Simulation summary

[DD-PBE0 on HSE06 geometries] θ-aluminum oxide, H–Hf complex (H_{i}–Hf_{Al}), net charge +1, electron spin 1/2, host Al site with 6 bonds to O averaging 1.93 Å, symmetry close to Cs (remark: this charge is never the stable one): spin population summed over all Al atoms = 0.10 electrons, spin population summed over all H atoms = 0.35 electrons, spin population summed over all Hf atoms = 0.18 electrons, spin population summed over all O atoms = 0.37 electrons